{"formula": "Ti3TaAl2(0001) surface", "sg": "P-3m1, trigonal", "case": "top layer a half layer of Ti, then Al", "xc": "r2SCAN", "surface energy [J/m2]": 2.27}
{"formula": "IrSbAs", "sg": "P21/c", "case": "S on As's site", "xc": "r²SCAN with HSE06 band edges", "remark": "further charges may be stable", "emission width at 300 K (hole capture at charge -1) [eV]": 0.28}